Computed values

crystal; case; functional; remark; result
interstitial H in amorphous In-Al-Zn oxide (In:Al:Zn = 3:1:2); 154-atom sample no. 6, Fermi level at the conduction band minimum, against ½H2; HSE06 (relaxed in HSE06); "a learned potential made the glass; not checked against measurements; includes a lasting rearrangement of the glass"; ΔEf of OH adjacent to two trapped electrons at its lowest-energy site (q = -1) -0.05 eV
H interstitial in amorphous In-Si-O (In:Si = 14:1); 152-atom supercell, sample 2, EF at the CBM, referenced to ½H₂; DFT (r2SCAN); "a learned potential made the glass; not checked against measurements"; "defect formation energy at the lowest-energy site, q = +1 -1.64 eV; minimum formation energy across sites in the -1 charge state, excluding non-hydride configurations at -1 1.22 eV"
interstitial H in amorphous In-Sn oxide (In:Sn = 9:1); 153-atom sample no. 1, Fermi level at the conduction band minimum, against ½H2; hybrid DFT (HSE06); "a learned potential made the glass; not checked against measurements; includes a lasting rearrangement of the glass"; ΔEf of OH adjacent to two trapped electrons at its lowest-energy site (q = -1) 0.68 eV
H interstitial in amorphous In-Hf-Zn-O (In:Hf:Zn = 3:1:2); 145-atom supercell, sample 6, EF at the CBM, referenced to ½H₂; hybrid DFT (HSE06); "a learned potential made the glass; not checked against measurements"; "defect formation energy at the lowest-energy site, q = +1 -1.24 eV; minimum formation energy across sites in the -1 charge state, excluding non-hydride configurations at -1 0.37 eV"
interstitial H in amorphous In2O3 (in cells of 150 atoms); 150-atom supercell, sample 5, EF at the CBM, referenced to ½H₂; DFT (r2SCAN); "a learned potential made the glass; not checked against measurements"; "defect formation energy at the lowest-energy site, q = +1 -1.66 eV; minimum formation energy across sites in the -1 charge state, excluding non-hydride configurations at -1 1.70 eV"
interstitial H in amorphous In-Mg oxide (In:Mg = 5:1); 145-atom sample no. 6, Fermi level at the conduction band minimum, against ½H2; DD-PBE0; "a learned potential made the glass; not checked against measurements; includes a lasting rearrangement of the glass"; ΔEf of OH adjacent to two trapped electrons at its lowest-energy site (q = -1) 0.11 eV
H interstitial in amorphous In-Ga-O (In:Ga = 3:1); 180-atom supercell, sample 7, EF at the CBM, referenced to ½H₂; HISS; "a learned potential made the glass; not checked against measurements; includes a lasting rearrangement of the glass"; ΔEf of OH adjacent to two trapped electrons at its lowest-energy site (q = -1) 0.15 eV
interstitial H in amorphous In-Ti oxide (In:Ti = 5:1); 155-atom sample no. 5, Fermi level at the conduction band minimum, against ½H2; HISS; "a learned potential made the glass; not checked against measurements; includes a lasting rearrangement of the glass"; ΔEf of OH adjacent to two trapped electrons at its lowest-energy site (q = -1) -0.09 eV
H interstitial in amorphous In-Ga-Mg-O (In:Ga:Mg = 1:1:1); 154-atom supercell, sample 1, EF at the CBM, referenced to ½H₂; DFT (r2SCAN); "a learned potential made the glass; not checked against measurements; corrected for the glass's own relaxation"; defect formation energy at the lowest-energy site, q = +1 -0.78 eV
interstitial H in amorphous Sn-Zn oxide (Sn:Zn = 1:2); 154-atom sample no. 6, Fermi level at the conduction band minimum, against ½H2; HSE06 (relaxed in HSE06); "a learned potential made the glass; not checked against measurements"; "defect formation energy at the lowest-energy site, q = +1 -0.93 eV; minimum formation energy across sites in the -1 charge state, excluding non-hydride configurations at -1 0.47 eV; ΔEf of OH adjacent to two trapped electrons at its lowest-energy site (q = -1) 0.01 eV"
interstitial H in amorphous InGaZnO4 (cooled at 270 K/ps); 168-atom sample no. 8, Fermi level at the conduction band minimum, against ½H2; HISS; "a learned potential made the glass; not checked against measurements"; defect formation energy at the lowest-energy site, q = +1 -0.70 eV
H interstitial in amorphous In-Ga-Zn-O (In:Ga:Zn = 10:1:1); 177-atom supercell, sample 6, EF at the CBM, referenced to ½H₂; HISS; "a learned potential made the glass; not checked against measurements"; "defect formation energy at the lowest-energy site, q = +1 -1.55 eV; ΔEf of OH adjacent to two trapped electrons at its lowest-energy site (q = -1) 1.07 eV"
H interstitial in amorphous In-W-Zn-O (In:W:Zn = 3:1:2); 155-atom supercell, sample 2, EF at the CBM, referenced to ½H₂; HISS; "a learned potential made the glass; not checked against measurements"; "defect formation energy at the lowest-energy site, q = +1 -0.30 eV; minimum formation energy across sites in the -1 charge state, excluding non-hydride configurations at -1 -0.52 eV"
H interstitial in amorphous In-Ga-O (In:Ga = 1:1); 180-atom supercell, sample 2, EF at the CBM, referenced to ½H₂; HISS; "a learned potential made the glass; not checked against measurements"; minimum formation energy across sites in the -1 charge state, excluding non-hydride configurations at -1 0.63 eV
H interstitial in amorphous In-Sn-Zn-O (In:Sn:Zn = 3:1:2); 145-atom supercell, sample 2, EF at the CBM, referenced to ½H₂; HISS; "a learned potential made the glass; not checked against measurements"; "defect formation energy at the lowest-energy site, q = +1 -1.04 eV; minimum formation energy across sites in the -1 charge state, excluding non-hydride configurations at -1 0.55 eV; ΔEf of OH adjacent to two trapped electrons at its lowest-energy site (q = -1) -0.20 eV"
H interstitial in amorphous Ga-Zn-O (Ga:Zn = 1:5); 150-atom supercell, sample 7, EF at the CBM, referenced to ½H₂; HSE06 (relaxed in HSE06); "a learned potential made the glass; not checked against measurements"; minimum formation energy across sites in the -1 charge state, excluding non-hydride configurations at -1 0.28 eV
H interstitial in amorphous In-Ge-O (In:Ge = 5:1); 155-atom supercell, sample 2, EF at the CBM, referenced to ½H₂; HSE06 (relaxed in HSE06); "a learned potential made the glass; not checked against measurements; includes a lasting rearrangement of the glass"; ΔEf of OH adjacent to two trapped electrons at its lowest-energy site (q = -1) 0.01 eV
interstitial H in amorphous In-Hf oxide (In:Hf = 5:1); 155-atom sample no. 6, Fermi level at the conduction band minimum, against ½H2; hybrid DFT (HSE06); "a learned potential made the glass; not checked against measurements; includes a lasting rearrangement of the glass"; ΔEf of OH adjacent to two trapped electrons at its lowest-energy site (q = -1) 0.20 eV
interstitial H in amorphous Ga-Zn oxide (Ga:Zn = 5:1); 174-atom sample no. 3, Fermi level at the conduction band minimum, against ½H2; HSE06 (relaxed in HSE06); "a learned potential made the glass; not checked against measurements"; ΔEf of OH adjacent to two trapped electrons at its lowest-energy site (q = -1) 0.15 eV
interstitial H in amorphous SnO2; 156-atom sample no. 3, Fermi level at the conduction band minimum, against ½H2; HSE06 (relaxed in HSE06); "a learned potential made the glass; not checked against measurements"; "defect formation energy at the lowest-energy site, q = +1 -1.79 eV; minimum formation energy across sites in the -1 charge state, excluding non-hydride configurations at -1 0.87 eV"
H interstitial in amorphous In-Ga-Sn-Zn-O with atomic ratio In:Ga:Sn:Zn = 2:1:1:2; 145-atom supercell, sample 5, EF at the CBM, referenced to ½H₂; hybrid DFT (HSE06); "a learned potential made the glass; not checked against measurements"; "defect formation energy at the lowest-energy site, q = +1 -1.37 eV; minimum formation energy across sites in the -1 charge state, excluding non-hydride configurations at -1 0.89 eV; ΔEf of OH adjacent to two trapped electrons at its lowest-energy site (q = -1) -0.21 eV"
an O vacancy in amorphous In-Ga-Zn oxide (In:Ga:Zn = 2:1:2); 161-atom sample no. 1, Fermi level at the conduction band minimum, against ½O2; HISS; "a learned potential made the glass; not checked against measurements"; defect formation energy at the lowest-energy site, q = +2 2.16 eV
interstitial H in amorphous In-Ga-Zn oxide (In:Ga:Zn = 4:2:3); 168-atom sample no. 2, Fermi level at the conduction band minimum, against ½H2; HISS; "a learned potential made the glass; not checked against measurements; includes a lasting rearrangement of the glass"; ΔEf of OH adjacent to two trapped electrons at its lowest-energy site (q = -1) -0.13 eV